We ran LDA on Cu₃AgCd₂Ge₂Se₄Te₄ [P1] (remark: doubtful: it includes the strain energy of another functional's geometry) and found that its mixing energy relative to Ag₂CdGeSe₂Te₂ and Cu₂CdGeSe₂Te₂ in the C2 structure is 2.002 meV atom⁻¹.
We ran PBEsol on CuAgCdGeSe₂Te₂ [P1] and found that its mixing energy relative to Ag₂CdGeSe₂Te₂ and Cu₂CdGeSe₂Te₂ in the C2 structure is -0.837 meV atom⁻¹.
When CuAg3Cd2Ge2Se4Te4 [P1] is calculated with PBEsol, the mixing energy relative to Ag₂CdGeSe₂Te₂ and Cu₂CdGeSe₂Te₂ in the C2 structure is 2.263 meV atom⁻¹.